Computed values

diamond cubic silicon (Fd3̄m), complex formed by substitutional Ge and a lattice vacancy, net spin 0 μB at charge 0 and 1 μB at charge -1, in a metastable form at charge -1 by HISS + one-dimensional multiphonon theory with HSE06 coupling (remark: the spin is unsure; a lower electronic state was found; from an extrapolated curve; such values missed their lab check badly, and real capture can be far faster) -> electron trapping cross-section at 300 K, direct multiphonon mechanism, trap charge 0 before capture 3.2e-16 cm²
freestanding ZrO₂ membrane with (001) faces and 6 cation layers, derived from the polar oIII polymorph (Pca2_1), polar axis c, at +3% biaxial strain, bare, faces named by its polarization as cut by r2SCAN+rVV10 (remark: not checked against measurements; the film left that phase as it relaxed, and what it became depends on the search; the k-mesh can miss a band edge) -> ionisation energy of the positively polarised face 7.60 eV, ionization energy of the negative polar surface 7.61 eV, electron affinity of the positive polar surface 3.65 eV, EA of the negatively polarized surface 3.66 eV, calculated band gap (counting any surface states) 3.95 eV